DFT results

Formula  Space group  Case  Method  Remark  Engineering shear strain at peak shear stress [%]
cubic AsGa  F-43m  shear plane (110), shear direction [1-10], remaining stresses zero  r2SCAN meta-GGA  not checked against measurements; another distortion may set in much earlier  42
monoclinic HfO2  P2_1/c  monoclinic baddeleyite phase, a < b < c, β = 100°, sheared on the (101) plane in the [010] direction, other stresses relaxed to zero  r2SCAN meta-GGA  not checked against measurements  16.5